Task: estimate the r2SCAN result for a nanosheet of thallous bromide (isotropic in-plane strain of +0.8%).
Answer: electron affinity 2.34 eV

Q: What does rSCAN give for a nanosheet of BiSbSeTe2 (remark: doubtful)?
A: The electron affinity is 4.48 eV.